Sr3In2As4 in C2/m was studied in r2SCAN, where its electron effective mass equals 0.35 electron masses. Within TASK, CdZn2HgSe3Te in Cm is found to have a hole mass (harmonic mean over directions) of 0.265 m_e. Within r2SCAN+rVV10, molybdenum-site chromium in NbMoAlC in P6_3mc (1 in 8) is found to have a substitution energy of 0.53 eV. Within PBEsol, a neutral rubidium vacancy (12-fold site) in Rb5H3Cl2 in C2/m (30-atom cell, from the pure elements) is found to have a formation energy of 2.75 eV. Within HSE06, a 2D form of InSiS3 is found to have an electron affinity of 4.02 eV. Within PBEsol, a neutral Pt interstitial in Sr2RuPt3Ge4 in P-4m2 (30-atom cell, from the pure elements) is found to have a formation energy of 1.69 eV. A (11-20)-oriented film of Y3C2 (about 7 Å thick, with Sc for the outermost Y) was studied in PBEsol, where its calculated band gap equals 0.00 eV. Within LDA, the (110) facet of Ba5AgZn4 in P4/mmm (11.3 Å film) is found to have a density of states within about 0.2 eV of the Fermi level of 0.835 states/eV per atom.